Computed values

[ωB97M-V//ωB97X-D3(BJ)] gaseous SiHMeCl, name: chlorohydrido(methyl)silicon: adiabatic electron affinity = 1.71 eV
[r²SCAN+rVV10] hydrogenated a-Si containing 10 atomic percent hydrogen (represented by H12Si108), reaction Si-Si + HF → Si-F + H-Si of one molecule with one Si-Si bond, one 2.45 Å Si–Si′ bond selected for low TS energy, attacked Si with 4 Si nearest neighbors, leaving Si′ with 4, ∠Si–Si′–Si = 102°, 114°, 118° from this bond (remark: a learned potential made the glass): calculated gap of the cell at Γ (before the molecule comes) = 1.36 eV, calculated gap of the cell at Γ (with the molecule beside it, before it reacts) = 1.38 eV, calculated gap of the cell at Γ (in the product) = 1.40 eV